Computed values

| formula | symmetry | system | theory | result |
|---|---|---|---|---|
| SrBr2 | Pnma | at 300 K | r2SCAN+rVV10 | lattice thermal conductivity 1.6 W/(m K); isotopically pure lattice thermal conductivity 1.6 W/(m K); lattice thermal conductivity in 100 nm grains 1.2 W/(m K); lattice thermal diffusivity 1.3 mm²/s; isochoric heat capacity 1.19 MJ/(m³ K); heat capacity weighted anharmonic linewidth percent of frequency 2.7 |
| ZnBeS2 | R3m | at 300 K | r²SCAN | lattice thermal conductivity (a) 28 W/(m K); lattice thermal conductivity (b) 28 W/(m K); lattice thermal conductivity (c) 22 W/(m K) |
| Zn4TeSe2S | I-42m | at 300 K | r²SCAN | lattice thermal conductivity (a) 12 W/(m K); lattice thermal conductivity (b) 12 W/(m K); lattice thermal conductivity (c) 13 W/(m K) |
| K2ThSeS2 | C2/m | at 600 K | r2SCAN+rVV10 | lattice thermal conductivity (a) 1.0 W/(m K); lattice thermal conductivity (b) 0.89 W/(m K); lattice thermal conductivity (c) 0.63 W/(m K) |
| Ba2ZnSb2 | Ibam | at 300 K | r2SCAN+rVV10 | lattice thermal conductivity (a) 1.7 W/(m K); lattice thermal conductivity (b) 1.4 W/(m K); lattice thermal conductivity (c) 2.0 W/(m K) |
| Sr2MnO4 | I4/mmm | at 600 K | r2SCAN+U | lattice thermal conductivity (a) 5.7 W/(m K); lattice thermal conductivity (b) 5.7 W/(m K); lattice thermal conductivity (c) 3.8 W/(m K) |
| BaCaO2 | Pnma | at 600 K | r²SCAN | lattice thermal conductivity 2.0 W/(m K); isotopically pure lattice thermal conductivity 2.0 W/(m K); lattice thermal conductivity in 100 nm grains 1.7 W/(m K); lattice thermal diffusivity 0.87 mm²/s; isochoric heat capacity 2.28 MJ/(m³ K); heat capacity weighted anharmonic linewidth percent of frequency 6.5 |
| La2SnS5 | Pbam | at 600 K | r²SCAN | lattice thermal conductivity 1.2 W/(m K); isotopically pure lattice thermal conductivity 1.2 W/(m K); lattice thermal conductivity in 100 nm grains 1.0 W/(m K); lattice thermal diffusivity 0.65 mm²/s; isochoric heat capacity 1.78 MJ/(m³ K); heat capacity weighted anharmonic linewidth percent of frequency 5.3 |
| Li2AgSbS4 | I-4 | at 300 K | r²SCAN | lattice thermal conductivity (a) 1.5 W/(m K); lattice thermal conductivity (b) 1.5 W/(m K); lattice thermal conductivity (c) 1.6 W/(m K) |
| GaSiAsSe | P3m1 | at 300 K | r2SCAN+rVV10 | lattice thermal conductivity (a) 38 W/(m K); lattice thermal conductivity (b) 38 W/(m K); lattice thermal conductivity (c) 2.2 W/(m K) |
| In2Se5 | I4/m | at 300 K | r2SCAN+rVV10 | lattice thermal conductivity 2.5 W/(m K); isotopically pure lattice thermal conductivity 2.5 W/(m K); lattice thermal conductivity in 100 nm grains 1.6 W/(m K); lattice thermal diffusivity 1.7 mm²/s; isochoric heat capacity 1.48 MJ/(m³ K); heat capacity weighted anharmonic linewidth percent of frequency 2.8 |
| Ba3Sr2Si2N6 | C2/c | at 300 K | r²SCAN | lattice thermal conductivity (a) 2.5 W/(m K); lattice thermal conductivity (b) 1.9 W/(m K); lattice thermal conductivity (c) 1.9 W/(m K) |